First-principles data

Compound, System, Method, Remark, Result
rearranged form of amorphous SiO2 with F, "one impact of a neutral 25 eV Xe atom, incident along the normal, aimed at a point 0.1 Å from the highest Si atom, on a line that passes 0.89 Å from F 0.8 Å above the top and 0.10 Å from Si 0.4 Å below the top, slab at 0 K, depths below the host's highest atom, negative above it", r²SCAN molecular dynamics, "the total energy wasn't well conserved; one trajectory, not a mean; a learned potential made the glass", kinetic energy of the target slab 554.2 fs into the simulation 4.25 eV
clean (-111) surface of monoclinic HfO2, "one impact of a neutral 50 eV Ar atom, 30° from the surface normal, b = 0.55 Å from Hf (1.2 Å below top) and b = 1.68 Å from O (0.6 Å below top), T_slab = 0 K, depth below the uppermost host atom, negative above", r²SCAN molecular dynamics, "one trajectory, not a mean", kinetic energy of the target slab 24.9 fs into the simulation 12.59 eV; kinetic energy of the target slab 31.4 fs into the simulation 21.90 eV; kinetic energy of the target slab 37.6 fs into the simulation 19.68 eV; kinetic energy of the target slab 43.7 fs into the simulation 17.12 eV; kinetic energy of the target slab 55.8 fs into the simulation 14.91 eV; kinetic energy of the target slab 61.8 fs into the simulation 14.50 eV